DFT results

The $\mathrm{Ta_{Hf}}$–$\mathrm{Lu_{Hf}}$ center in monoclinic hafnium oxide (space group #14) (charge 0, atom: Ta with 7 O at 1.91 to 2.21 Å, part of the defect) was studied in r²SCAN ΔSCF (remark: such values missed their lab check, which had only other elements; the frozen core may make Ta's shifts 10 to 20% too large), where its ΔE$_{B}$(Ta 4f) relative to Ta_Hf (q = +1) equals -0.30 eV, its initial-state Ta 4f binding-energy shift with respect to the Ta_Hf defect with charge +1 equals -0.30 eV and its final-state contribution to the Ta 4f core-level shift relative to Ta on the Hf site in charge state +1 equals 0.00 eV. The $\mathrm{Ta_{Mo}}$–$\mathrm{O_{S}}$ center in 2H-molybdenum disulfide (2H polytype, at the measured lattice, charge -1, atom: Ta with 1 O at 2.06 Å and 5 S at 2.44 to 2.45 Å, part of the defect) was studied in r²SCAN ΔSCF (remark: such values missed their lab check, which had only other elements; the frozen core may make Ta's shifts 10 to 20% too large), where its ΔE$_{B}$(Ta 4f) relative to Ta_Mo (q = -1) equals 0.25 eV, its initial-state Ta 4f binding-energy shift with respect to the Ta_Mo defect with charge -1 equals 0.22 eV and its final-state contribution to the Ta 4f core-level shift relative to Ta on the Mo site in charge state -1 equals 0.03 eV. The $\mathrm{Ta_{Zr}}$–$\mathrm{Sc_{Zr}}$ center in monoclinic zirconia (charge 0, atom: Ta with 7 O at 1.94 to 2.24 Å, part of the defect) was studied in HSE06 ΔSCF on r²SCAN geometries (remark: such values missed their lab check, which had only other elements; the frozen core may make Ta's shifts 10 to 20% too large), where its ΔE$_{B}$(Ta 4f) relative to Ta_Zr (q = +1) equals -0.25 eV.